Simulation summary

Q: What does Stillinger-Weber (force field) give for zincblende ZnS?
A: The bulk modulus is 79 GPa.
In the lab, it shows a bulk modulus of 75 GPa (zincblende).

Q: What does GGA-PBEsol give for CsCl-type CsBr?
A: The bulk modulus is 16 GPa.
In experiments on CsBr (Pm-3m), the bulk modulus is 15.7 GPa (B2 (CsCl-type)).

Task: estimate the PBEsol+D3(BJ) result for Al2AsI (space group Cm).
Answer: density of states within about 0.4 eV of the Fermi level 0.135 states/eV per atom

Task: estimate the PBE+D3(BJ) result for a sheet of CdCl2 (space group R-3m) (3 layers).
Answer: cleavage energy 0.20 J/m2

Task: estimate the r²SCAN result for a C1 Co2(100) slab (space group Pnnm) (10.8 Å slab) (remark: doubtful: it includes the strain energy of another functional's geometry).
Answer: surface energy 2.25 J/m2

Task: estimate the rev-vdW-DF2 result for a freestanding sheet of ordered MoS1.5Se0.5 (space group C2/m) (layer count 2).
Answer: cleavage energy 0.38 J/m2

Task: estimate the GGA-PBEsol result for a freestanding sheet of ordered HfSnTe0.5S1.5Se2.
Answer: electron affinity 5.79 eV

Task: estimate the LAK result for a neutral Pb vacancy (next to 3 S and 3 Se) in Pb3SSeTe (space group P3m1) (24-atom cell, from the pure elements) (remark: doubtful: it includes the strain energy of another functional's geometry).
Answer: defect formation energy 2.52 eV

Task: estimate the DFT-LDA result for a neutral vanadium-on-W antisite (site 1 of 2) in Mo1 S8 V1 W2 (space group Pmm2) (supercell size: 24 atoms) (remark: doubtful).
Answer: density of states within about 0.4 eV of the Fermi level 0.361 states/eV per atom

Task: estimate the DFT-LDA result for a neutral Ge-on-Sn antisite (Ge_Sn) (next to 3 Ge and 1 Sn) in ordered Ge0.4Sn0.6 (space group C2/m) (Sn-rich limit, 30-atom supercell) (remark: doubtful: it includes the strain energy of another functional's geometry).
Answer: defect formation energy 0.20 eV

Task: estimate the GGA-PBE result for an ordered Sn0.5Ge0.5S0.5Te0.5(010) slab (space group Cm) (6.3 Å slab).
Answer: calculated smallest direct gap 0.924 eV

Q: What does PW91 give for a sheet of BiSbSeTe2?
A: The electron affinity is 4.50 eV.

Q: What does PET-OMAD-S (machine-learned potential) give for Cd1 Hg1 Mg1 Te3 (space group Imm2) (remark: without LO-TO splitting)?
A: The top optical phonon is 252 cm-1.

Task: estimate the r²SCAN result for a Cd2 I1 P3(001) slab (space group C2/c) (14.7 Å slab).
Answer: surface energy 0.77 J/m2

Task: estimate the GGA-PBEsol result for Ga substituting for Cd (next to 6 Se) in Cd2SnSSe2 (space group P3m1) (25% Ga).
Answer: density of states within about 0.4 eV of the Fermi level 0.201 states/eV per atom

Q: What does DFT-LDA give for a monoclinic Ga2S3(010) slab (12.6 Å slab)?
A: The ionization energy is 6.56 eV.